Calculated properties

Task: estimate the the study of adsorption in HSE06 (starting from r2SCAN's structures) result for the (131) surface plane of HfTi5N6 (#12).
Answer: hybrid-DFT (HSE06) adsorption energy for *H -0.32 eV, hybrid-DFT (HSE06) adsorption energy for *Cl -2.32 eV and hydrogen adsorption energy minus chlorine adsorption energy with the HSE06 hybrid functional 2.00 eV

Q: What does the study of adsorption in HSE06 (starting from r2SCAN's structures) give for the (010) surface of LaPdIn2 (Cmcm)?
A: The hybrid-DFT (HSE06) adsorption energy for *H is -0.26 eV, the hybrid-DFT (HSE06) adsorption energy for *S is -2.147 eV and the hydrogen adsorption energy minus sulfur adsorption energy with the HSE06 hybrid functional is 1.89 eV.

Q: What does the study of adsorption in HSE06 (starting from r2SCAN's structures) give for the (010) surface of La2NiTiO6 (P21/c)?
A: The hybrid-DFT (HSE06) adsorption energy for *H is -0.24 eV.

Q: What does the study of adsorption in HSE06 (starting from r2SCAN's structures) give for the (110) surface of KAlTe2 (I4/mcm) (remark: at this coverage)?
A: The hybrid-DFT (HSE06) adsorption energy for *H is 1.51 eV.